1. Pb3Si3Sb8 [No. 6]: PET-MAD-S 1.6 (machine-learned potential) ΔEf 0.23 eV atom⁻¹